Computed values

Task: estimate the HSE06 with r²SCAN's spin-orbit shift result for the 2D heterostructure MoSi2N4/W0.5Mo0.5S2.
Answer: computed band gap of W0.5Mo0.5S2 2.05 eV and computed band gap of MoSi2N4 2.40 eV